Within r2SCAN+rVV10, the reaction Al(NMe2)* + F* + Ga(NMe2)3(g) → Al(NMe2)2* + GaF(NMe2)2(g) at a top Al atom (originally bonded to 5 F) on α-AlF3(11-20) (1.39 nm² cell) (remark: not checked against measurements; a state may be metastable) is found to have a reaction energy for uptake of the ligand of 0.26 eV.